DFT results

A manganese interstitial defect in zinc-blende GeSi (space group F-43m, no. 216) (an ordered alloy, charge +2, spin 5/2, about Td symmetry, nucleus: Ge with 4 Si at 2.40 to 2.47 Å and 1 Mn at 2.83 Å, 2.83 Å from the atom with the most spin, mean of 6 alike) was studied in HSE (remark: the isotropic part lacks core polarization), where its ⁷³Ge hyperfine principal value A_1 (ordered by increasing magnitude) equals -1.48 MHz, its ⁷³Ge A-tensor principal component (second largest in magnitude) equals -1.56 MHz and its germanium-73 hyperfine interaction along the principal axis of strongest coupling equals -3.04 MHz.
Substitutional nitrogen on the oxygen site next to substitutional nitrogen on the oxygen site in quartz-type GeO2 (charge +1, spin 1/2, about C1 symmetry, nucleus: Ge with 3 O at 1.72 to 1.74 Å and 1 N at 1.95 Å, 1.95 Å from the atom with the most spin) was studied in HSE (remark: the isotropic part lacks core polarization), where its ⁷³Ge hyperfine principal value A_1 (ordered by increasing magnitude) equals 9.00 MHz, its ⁷³Ge A-tensor principal component (second largest in magnitude) equals 9.27 MHz and its germanium-73 hyperfine interaction along the principal axis of strongest coupling equals 10.5 MHz.